crystal	symmetry	system	method	spin density integrated over the atom's Voronoi cell [electrons]
m-hafnium(IV) oxide	-	W–S complex (W(Hf)–S(O)), charge 0, spin 1, on the O site with 3 Hf at a mean 2.08 Å, about C1 symmetry, nucleus: Hf with 7 O at 2.04 to 2.25 Å, 3.34 Å from the atom with the most spin	r2SCAN on HSE06 geometries	0.007
ordered Hf0.5Zr0.5O2	Pc, no. 7	vacancy–La complex (Va(O)–La(Hf)), polar orthorhombic phase, Hf and Zr in alternate (001) planes, charge -2, spin 1/2, on the O site with 2 Hf and 1 Zr at a mean 2.11 Å, about C1 symmetry, nucleus: Zr with 6 O at 2.05 to 2.38 Å, 5.06 Å from the atom with the most spin	r2SCAN on HSE06 geometries	0.007